Formula & Space group & Case & Method & Remark & Result \\
\hline
Co in place of an interfacial Sc atom in the Al₃Sc(111)/Ti(0001) coincidence cell & - & one solute atom per 0.87 nm², matched at 1:4 surface cells, rotated by 0°, Ti strained by -1.6% and -1.6% & PBEsol & not checked against measurements; an idealized interface, with no sites tried inside the Ti & minimum segregation energy over all sites, relative to a substitutional site in bulk Al₃Sc (negative if bound) -1.09 eV \\
AlAs (F-43m) with Se on 1.56% of the As sites (3.4×10²⁰ cm⁻³) & - & periodic array of neutral dopants, at the undoped r2SCAN lattice, no spin-orbit coupling & HSE06 on r²SCAN geometries & not checked against measurements & EF − EC (rigid-band approximation, undoped host at the same electron concentration) 0.224 eV; Fermi-level DOS of the undoped crystal in the rigid-band approximation (RBA) at the same electron density n 2.5e+21 per eV per cm³ \\
gaseous Hf(CH2Ph)Cl3 & - & name: (benzyl)trichlorohafnium & binary-encounter-Bethe (BEB) theory on G0W0 levels//ωB97X-D3(BJ) & not checked against measurements & Maxwellian-averaged ionization rate coefficient at an electron temperature of 2 eV 8.4e-16 m³/s; Maxwellian-averaged ionization rate coefficient at an electron temperature of 3 eV 6.8e-15 m³/s; Maxwellian-averaged ionization rate coefficient at an electron temperature of 5 eV 4.4e-14 m³/s; Maxwellian-averaged ionization rate coefficient at an electron temperature of 10 eV 2.2e-13 m³/s \\
cubic Y₂O₃ & Ia3̄ & cobalt incorporated on the yttrium sublattice (Co_Y), on the Y site with 6 O neighbours at a mean 2.28 Å, net spin 3 μB at charge -1 and 2 μB at charge -2, in a metastable form at charge -1 & HISS & one vibration describes it poorly; the host also self-traps holes; such values missed their lab check & PL band width W(0 K) for hole capture by the -2 state 0.45 eV \\
Zn_Ta defect at a depth of 0.6 Å in N-terminated ε-TaN(101̄1) & - & - & r²SCAN+rVV10 on rescaled rev-vdW-DF2 geometries & the same calculation in rev-vdW-DF2 missed its lab check on pure metals & substitutional formation energy E_form (Zn supplied by solid zinc, Ta removed to solid tantalum) 1.76 eV; segregation energy relative to the equivalent site 3.7 Å below the surface (negative if this site is favored) -2.20 eV \\
palladium interstitial in amorphous Ta₇₅Si₂₅ & - & relaxed from the largest voids, mean over sites & r2SCAN & this method missed its lab check; a learned potential made the glass; single hops understate the barrier to diffusion & smallest single-jump activation barrier 0.81 eV; insertion energy at the transition state of the easiest hop, with respect to bulk Pd 1.47 eV \\
HfSiO4 & I41/amd & N on O's site next to Ti on Hf's site, charge +1, atom: Ti with 7 O at 1.93 to 2.47 Å and 1 N at 2.16 Å, part of the defect & PBEsol ΔSCF on r²SCAN geometries & such values missed their lab check, which had only other elements & Ti 2p binding energy minus that of titanium substituting for hafnium in charge state 0 -0.18 eV \\
vacuum-separated HfO₂ (010) slab containing 6 cation planes and constructed from the non-centrosymmetric orthorhombic structure (space group Pca2_1) & - & polar axis c, 2×1 cell, bare, doped with 2 N for O and 1 O vacancy per 53 Å² cell, dopants in the middle layers & r²SCAN+rVV10 & not checked against measurements; the doped film is only metastable & average change in bond vectors upon doping, cation layer 1 counted from the side whose vacuum level is higher before doping 0.34 Å; average change in bond vectors upon doping, cation layer 2 counted from the side whose vacuum level is higher before doping 0.82 Å; average change in bond vectors upon doping, cation layer 3 counted from the side whose vacuum level is higher before doping 0.44 Å; average change in bond vectors upon doping, cation layer 4 counted from the side whose vacuum level is higher before doping 0.11 Å; average change in bond vectors upon doping, cation layer 5 counted from the side whose vacuum level is higher before doping 0.04 Å; average change in bond vectors upon doping, cation layer 6 counted from the side whose vacuum level is higher before doping 0.02 Å \\
Ca-Nb codoped zincblende GaN with 33.3% and 16.7% of the cations replaced, respectively & - & stress-free, one quasi-random Ga24Ca16Nb8N48 cell & r²SCAN+rVV10 & - & average Bader charge per Ga atom 1.59 e; average Bader charge per Nb atom 2.28 e; average Bader charge per Ca atom 1.45 e; average Bader charge per N atom -1.66 e \\
amorphous oxide with a metal composition of In:Ga:Zn = 2:3:1 & - & O atom (bonded to 2 In and 1 Ga; 3.74 Å from the defect) at an O vacancy (charge 0; the missing O was bonded to 1 In and 2 Ga; nearest metals Ga at 1.6 Å, In at 1.7 Å, Ga at 2.8 Å, Ga at 3.2 Å and Ga at 3.6 Å) & LAK on r²SCAN geometries & such values missed their lab check; a learned potential made the glass; includes a lasting rearrangement of the glass & oxygen-17 quadrupolar coupling C_Q 4.94 MHz \\
one Ne atom on suspended 1H-MoS₂ monolayer with a closest-spaced top–bottom pair of S vacancies & - & - & transition-state theory on rev-vdW-DF2 on r²SCAN+rVV10 geometries & not checked against measurements; bonds of the sheet break open; assumes that the spin changes freely; rough, by a factor of ten or more; no tunnelling & log10 of the number of permeation-barrier crossings per pore per second from feed gas at 1 bar and 25 °C -107.1; log10 of the number of permeation-barrier crossings per pore per second from feed gas at 1 bar and 400 °C -44.0 \\
amorphous oxide with a metal composition of In:Ga:Zn = 5:1:3 & - & In atom (with a share of the trapped electrons; neighbours O at 2.15, 2.18, 2.18 and 2.22 Å; nearest metal In at 2.90 Å; 1.77 Å from the defect) at an O vacancy holding one H (charge -1; as H on metal; the missing O was bonded to 4 In; nearest metals In at 1.7 Å, In at 1.8 Å, In at 2.2 Å, In at 2.4 Å and Zn at 3.2 Å) & r²SCAN ΔSCF & not checked against measurements; a learned potential made the glass; it may ionize in a larger cell; metals trap two of the electrons, and in HSE06 such forms are almost never as stable as charge +1; without the cell's charged background, about 0.2 eV higher per unit of positive charge & In 3d XPS binding energy shift vs. the mean over In atoms in the defect-free film -0.29 eV \\
thermal ALD of NiSi₂ on Si-terminated NiSi₂(111) using Ni(EtCp)2 and Si₂H₆ dosed in that order & - & doses: 10 Pa for 2 s then 100 Pa for 10 s, with 5 s purges & a mean-field microkinetic model on optB88-vdW//rev-vdW-DF2 (worse than guessing on published processes) & this model missed its lab check; growth from the precursor alone may be false; the model has no sink for the precursor's carbon, so any that stays limits growth; saturation is unsure, as dense layers rebuild the surface; unlimited, CVD-like growth from an endless supply of gas, off the film's composition & net Ni GPC at 400 °C 2100 atoms/nm²; net Si GPC at 400 °C 2100 atoms/nm² \\
ordered Hf₀.₅Zr₀.₅O₂ & Pc & gallium–tungsten complex (Ga_Hf–W_Hf), polar orthorhombic phase, Hf and Zr in alternate (001) planes, charge 0, spin 1/2, about C1 symmetry, nucleus: O with 1 W at 2.04 Å, 2 Zr at 2.15 to 2.33 Å and 1 Hf at 2.31 Å, 2.04 Å from the atom with the most spin & r²SCAN on HSE06 geometries & in a test radical the isotropic part was over 25% off the all-electron value & isotropic ¹⁷O HFCC -3.77 MHz; ¹⁷O anisotropic HFCC A_aniso (A∥ = A_iso + 2A_aniso) -4.87 MHz \\
ScF₃(100) surface at a six-coordinate site & - & ligand transfer F* + SiCl2(CH3)2 → Cl* + SiFCl(CH3)2, which hands Cl to a top Sc atom (originally bonded to 6 F), 1.62 nm² cell & rev-vdW-DF2//r²SCAN+rVV10 & r2SCAN+rVV10 missed its lab check on barriers; a lower path may exist; other bonds change too; the barrier may be largely the molecule's release from another site; the saddle covers only part of the step & activation energy from the adsorbed state 0.43 eV; transition-state energy relative to the separated reactants -0.37 eV; reverse activation barrier relative to the adsorbed products 0.68 eV \\
Q³ α-cristobalite SiO₂(101) surface (4.9 SiOH nm⁻²) & - & band of the bend of OH bonded to Si (the lower in wavenumber of 2 such; 2 modes per cell) at the reacting site before the step Ta-O-H* + HfCl4 → Ta-O-HfCl3* + HCl (earlier: TaCl5 binds at O-H and loses Cl as HCl, then H2O replaces the grafted group's Cl with OH, releasing HCl (four times)), 1.6 nm² cell & r²SCAN+rVV10 & - & fraction of the band's vibrational character from the assigned motion 75 % \\